Calculated properties

Q: What does HSE06 hybrid DFT give for TaCo2 (No. 227) (+1.5% biaxial strain in the (001) plane, other dimensions held)?
A: The DOS near EF (about ±0.2 eV) is 0.661 states/eV per atom, the spin polarisation near the Fermi level is -13.90 % and the maximum site-projected spin moment is 2.042 Bohr magnetons.